With HSEsol, we obtain for rhombohedral Al4SiCN4 (R3m, No. 160) a ΔE_f of -1.3 eV/atom.
Calculations on monoclinic V3InAg2Ca2O12 (Cc, No. 9) with r²SCAN yield a ΔE_f of -2.4 eV/atom.